Calculated properties

formula & symmetry & case & method & result \\
\hline
Ag$_4$Au$_4$Al & Cm, no. 8 & (001)-plane biaxial strain: -2% & r2SCAN meta-GGA & maximum distance from Ag to its first-shell neighbors 2.999 angstrom; lattice strain perpendicular to the (001) planes 3.356 % \\
La$_6$AgAuO$_{12}$ & C2/m, no. 12 & (001)-plane biaxial strain: -3% & HSE06 hybrid DFT & maximum distance from Ag to its first-shell neighbors 1.972 angstrom; lattice strain perpendicular to the (001) planes 3.641 % \\
Li$_3$Ag$_2$Cu & Amm2, no. 38 & (001)-plane biaxial strain: -3% & r2SCAN meta-GGA & maximum distance from Ag to its first-shell neighbors 2.913 angstrom; lattice strain perpendicular to the (001) planes 3.275 % \\
AgAlSe$_2$O$_8$ & C2/m, no. 12 & under an applied pressure of 6 GPa & HSE06 hybrid DFT & maximum distance from Ag to its first-shell neighbors 2.484 angstrom; volume change -13.58 % \\
Ag5Al4 & P-1 & -1.5% uniaxial strain along [001] & r2SCAN meta-GGA & maximum distance from Ag to its first-shell neighbors 3.001 angstrom; mean strain normal to the load axis 0.485 % \\
AgFeSnSe$_4$ & Imma, no. 74 & - & GGA-PBEsol & maximum distance from Ag to its first-shell neighbors 2.603 angstrom \\
Ni$_{12}$AlAgCu$_2$ & P-1, no. 2 & (010)-plane biaxial strain: -1.5% & r2SCAN meta-GGA & maximum distance from Ag to its first-shell neighbors 2.582 angstrom; lattice strain perpendicular to the (010) planes 1.662 % \\
Au2CuAgIn4Te8 & Amm2 & +1% biaxial strain in the (001) plane & r2SCAN meta-GGA & maximum distance from Ag to its first-shell neighbors 2.767 angstrom; lattice strain perpendicular to the (001) planes -1.356 % \\
Ag$_3$HfF$_7$ & Cm, no. 8 & uniaxial [100] strain of -2.4% & r2SCAN meta-GGA & maximum distance from Ag to its first-shell neighbors 2.935 angstrom; mean strain normal to the load axis 1.032 % \\
ordered AgInS$_{0.5}$Te$_{1.5}$ & C2, no. 5 & under an applied pressure of 1.5 GPa & HSE06 hybrid DFT & maximum distance from Ag to its first-shell neighbors 2.806 angstrom; volume change -3.214 % \\
Nb5Ag & Cmmm & -0.8% uniaxial strain along [001] & r2SCAN meta-GGA & maximum distance from Ag to its first-shell neighbors 3.344 angstrom; mean strain normal to the load axis 0.285 % \\
LiAgAl$_2$Sn$_2$Se$_8$ & Imm2, no. 44 & uniaxial [001] strain of +1% & r2SCAN meta-GGA & maximum distance from Ag to its first-shell neighbors 2.615 angstrom; mean strain normal to the load axis -0.380 % \\
Mg$_2$AgF$_5$ & Cmcm, no. 63 & - & HSE06 hybrid DFT & maximum distance from Ag to its first-shell neighbors 2.441 angstrom \\
RhAgCu$_5$Al & Pmm2, no. 25 & - & r2SCAN meta-GGA & maximum distance from Ag to its first-shell neighbors 2.725 angstrom \\
AgC2N3 & Pnma & - & r2SCAN meta-GGA & maximum distance from Ag to its first-shell neighbors 2.076 angstrom \\
TaCoAg & Cmcm, no. 63 & uniaxial [010] strain of -0.8% & r2SCAN meta-GGA & maximum distance from Ag to its first-shell neighbors 3.259 angstrom; mean strain normal to the load axis 0.190 % \\
Rb$_2$K$_2$AgAuP$_2$ & Pm, no. 6 & (010)-plane biaxial strain: -1.5% & HSE06 hybrid DFT & maximum distance from Ag to its first-shell neighbors 2.447 angstrom; lattice strain perpendicular to the (010) planes 1.456 % \\
weberite-type Ag$_2$Te$_2$O$_7$ & - & (001)-plane biaxial strain: -0.75% & r2SCAN meta-GGA & maximum distance from Ag to its first-shell neighbors 2.831 angstrom; lattice strain perpendicular to the (001) planes 0.968 % \\
ordered Cs$_{0.5}$Rb$_{0.5}$Ag$_3$Te$_2$ & C2/m, no. 12 & uniaxial [001] strain of +0.8% & HSE06 hybrid DFT & maximum distance from Ag to its first-shell neighbors 3.121 angstrom; mean strain normal to the load axis -0.309 % \\
Ag3Al5 & Cm & +1% biaxial strain in the (001) plane & r2SCAN meta-GGA & maximum distance from Ag to its first-shell neighbors 2.952 angstrom; lattice strain perpendicular to the (001) planes -0.913 % \\
AgInSn & C2/m & +2% uniaxial strain along [001] & r2SCAN meta-GGA & maximum distance from Ag to its first-shell neighbors 2.951 angstrom \\
BaAg2GeSe3S & Cm & -1.5% biaxial strain in the (010) plane & r2SCAN meta-GGA & maximum distance from Ag to its first-shell neighbors 2.757 angstrom; lattice strain perpendicular to the (010) planes 1.258 % \\
AgAu$_7$CuSn$_2$ & Cm, no. 8 & uniaxial [100] strain of -0.75% & r2SCAN meta-GGA & maximum distance from Ag to its first-shell neighbors 3.383 angstrom; mean strain normal to the load axis 0.340 % \\